Computed values

| crystal | case | method | remark | result |
|---|---|---|---|---|
| the gas-phase dissociative ionization e⁻ + Mo(CO)5(PH3) → Mo(CO)5 + PH3⁺ + 2 e⁻ | - | PBE0-D3(BJ)//ωB97X-D3(BJ) | not checked against measurements | thermochemical threshold energy at 0 K 11.20 eV |
| the reaction SiH3Cl* → SiH2Cl* + H* on Mo(110) | - | r2SCAN+rVV10//rev-vdW-DF2 | not checked against measurements | reaction energy (each species adsorbed separately) -0.43 eV |
| a free-standing (112) film of 8 cation layers cut from tetragonal (P42/nmc) ZrO2 | indexed on a 3.6 × 3.6 × 5.2 Å cell, 1×2 cell, bare | r2SCAN+rVV10 | not checked against measurements; it may have no barrier to the lower form; only metastable | surface stress along the cell's 5.08 Å edge (positive if tensile) -3.10 N/m; surface stress perpendicular to the cell's 5.08 Å edge (positive if tensile) 4.24 N/m; magnitude of the shear surface stress along the cell's 5.08 Å edge 0.29 N/m |
| As–I pair (neutral atoms, isolated) | lowest-energy state found, with respect to the isolated atoms | scalar-relativistic LDA | not checked against measurements | interaction energy (2.2 Å apart) -2.678 eV; interaction energy (2.4 Å apart) -3.267 eV |
| single Ir adatom at an A step (with a square microfacet) of Rh(111) | - | r2SCAN+rVV10 | the adatom is metastable, as it's lower once it enters or rearranges the surface; the slab's magnetism may be an artefact | energy at the step's foot relative to the terrace -1.425 eV |
| Si (silicon) | V(Si)-mediated Sb(Si) diffusion, path: the lowest for long-range travel, charge +1 | r²SCAN | - | migration barrier 0.98 eV |
| Sr_Al at the 180° domain wall parallel to (11-20) in hexagonal wurtzite AlN | armchair-type IDB, defect with net charge -1e, defect coverage of one per 107 Å², planar wall displacement | HSE06 on r2SCAN+rVV10 geometries | not checked against measurements; uncorrected for its images' field, which can attract the wall | barrier for the wall to step through the defect (easier direction) 1.923 eV; barrier for the wall to step through the defect (harder direction) 1.923 eV; highest overall climb for the wall to pass the defect (easier direction) 2.339 eV; highest overall climb for the wall to pass the defect (harder direction) 2.339 eV |
| gaseous TaCl(NH2)⁺ | triplet, cation of: amidochlorotantalum | PBE0-D3(BJ)//ωB97X-D3(BJ) | the singlet is spin-contaminated, so the true gap is probably about twice this; a ground state's spin is unsure | electronic energy of the singlet relative to the triplet 0.14 eV |